## c-Si, interstitial H neighboring interstitial Fe (Hᵢ–Feᵢ), charge 0, spin 3/2, about Cs symmetry, nucleus: Si with 4 Si at 2.34 to 2.35 Å, 4.83 Å from the atom with the most spin
DD-PBE0 on HSE06 geometries results
Voronoi atomic spin population ρ: 0.037 electrons

## m-HfO₂, O vacancy neighboring a Ti-for-Hf substitution (V_O–Ti_Hf), charge 0, spin 1, on the O site with 3 Hf at a mean 2.08 Å, about C1 symmetry, nucleus: Hf with 7 O at 2.06 to 2.26 Å, 3.33 Å from the atom with the most spin
PBEsol on HSE06 geometries results
Voronoi atomic spin population ρ: 0.016 electrons

## 4H-SiC, F-for-C substitution (F_C), 4H polytype, charge +2, spin 1/2, on the quasi-cubic site of C, about Cs symmetry, nucleus: Si with 3 C at 1.82 to 1.85 Å and 1 F at 1.87 Å, 3.52 Å from the atom with the most spin
r²SCAN on HSE06 geometries results
remark: this charge is never the stable one
Voronoi atomic spin population ρ: 0.035 electrons

## zinc blende Si₀.₅Ge₀.₅, Si vacancy neighboring a P-for-Ge substitution (V_Si–P_Ge), an ordered alloy, charge -2, spin 1/2, about Cs symmetry, nucleus: Si with 4 Ge at 2.40 to 2.42 Å, 6.32 Å from the atom with the most spin, mean of 2 alike
HSE06 results
Voronoi atomic spin population ρ: 0.018 electrons
local s-channel spin population (PAW-sphere projection): 0.001 electrons
p-projected spin magnetization within the atom's PAW sphere: 0.007 electrons

## ZB GaAs, interstitial N (Nᵢ), charge 0, spin 1/2, about C2v symmetry, nucleus: Ga with 4 As at 2.41 to 2.44 Å, 2.41 Å from the atom with the most spin, mean of 2 alike
DD-PBE0 on HSE06 geometries results
Voronoi atomic spin population ρ: 0.005 electrons

## alpha-quartz SiO₂, interstitial Li neighboring the Si vacancy (Liᵢ–V_Si), charge -2, spin 1/2, about C1 symmetry, nucleus: Si with 4 O at 1.60 to 1.64 Å, 1.6 Å from the atom with the most spin
r²SCAN on HSE06 geometries results
remark: HSE06, which gave the structure, may spread the hole too far
Voronoi atomic spin population ρ: 0.002 electrons

## baddeleyite (ZrO₂), interstitial H neighboring interstitial F (Hᵢ–Fᵢ), charge -1, spin 1/2, about C1 symmetry, nucleus: F with 3 Zr at 2.11 to 2.48 Å and 2 O at 2.26 to 2.27 Å, part of the defect, 3.43 Å from the atom with the most spin
r²SCAN on HSE06 geometries results
remark: this charge is never the stable one
Voronoi atomic spin population ρ: 0.003 electrons

## β-Si₃N₄, N vacancy neighboring a P-for-Si substitution (V_N–P_Si), charge -1, spin 1/2, on the N site with 3 Si at a mean 1.74 Å, about C1 symmetry, nucleus: Si with 3 N at 1.80 to 1.81 Å, 2.69 Å from the atom with the most spin
r²SCAN on HSE06 geometries results
remark: this charge is never the stable one
Voronoi atomic spin population ρ: 0.200 electrons

## ordered Hf₀.₅Zr₀.₅O₂ in Pc, oxygen divacancy (V_O–V_O), polar orthorhombic phase, Hf and Zr in alternate (001) planes, charge -1, spin 1/2, on the O site with 2 Hf and 2 Zr at a mean 2.19 Å and the O site with 2 Hf and 2 Zr at a mean 2.19 Å, about C1 symmetry, nucleus: Zr with 6 O at 2.09 to 2.33 Å, 3.44 Å from the atom with the most spin
r²SCAN on HSE06 geometries results
remark: this charge is never the stable one
Voronoi atomic spin population ρ: 0.060 electrons

## zircon-type HfSiO₄, oxygen divacancy (V_O–V_O), charge +1, spin 1/2, about C2v symmetry, nucleus: Si with 2 O at 1.66 Å, with the most spin
r²SCAN on HSE06 geometries results
Voronoi atomic spin population ρ: 0.399 electrons

## rutile SnO2 in P42/mnm, vacancy of O, charge +1, spin 1/2, about C2v symmetry, nucleus: Sn with 6 O at 2.05 to 2.12 Å, 3.71 Å from the atom with the most spin
DD-PBE0 on HSE06 geometries results
Voronoi atomic spin population ρ: 0.013 electrons

## sinoite (Si₂N₂O), Ge-for-Si substitution (Ge_Si), charge -1, spin 1/2, about C1 symmetry, nucleus: Si with 1 O at 1.64 Å and 3 N at 1.67 to 1.73 Å, 3.01 Å from the atom with the most spin
r²SCAN on HSE06 geometries results
remark: this charge is never the stable one
Voronoi atomic spin population ρ: 0.008 electrons